First-principles data

WC predicts that AlAuSr2 (space group R3m, #160) has a volume of 33.5 Å^3/atom.
DFT-PBEsol predicts that Sr4OSe3 (space group R-3m, #166) has a theoretical bandgap energy of 1.93 eV.
DFT (LDA) predicts that SrPdCuGe2 (space group I-4m2) (at 12 GPa) has an electronic density of states near the Fermi level (within about 0.2 eV) of 0.449 states/eV per atom.
HLE17 predicts that Al2AgAsTe2 (space group I-4m2, #119) (remark: doubtful) has an orientationally averaged effective hole mass (harmonic average) of 0.833 m_e.